Simulation summary

| crystal | symmetry | system | observed | theory | theoretical band gap [eV] |
|---|---|---|---|---|---|
| rhombohedral BaAuH₃ | #160 | - | - | HSE12s | 1.8 |
| rhombohedral Pb₃Si₅ | #160 | - | - | HISS+SOC | 0.0 |
| monoclinic As₂SeSCl₂ | #6 | - | - | DD-RSH-CAM | 1.8 |
| tetragonal SiBr₄ | #121 | - | - | GW (G0W0 from PBEsol) | 7.0 |
| trigonal PbZrP₂O₈ | #164 | - | - | HSE06 | 5.8 |
| cubic ZnTe | #216 | biaxially strained by +0.75% in the (111) plane | unstrained ZnTe (cubic, F-43m): band gap 2.26 eV (300 K) | HSE06 | 2.1 |
| tetragonal K₂CaCdP₂ | #115 | - | - | HSEsol | 1.6 |
| trigonal Ti₃S₂Te₄ | #156 | - | - | HSE06 | 0.0 |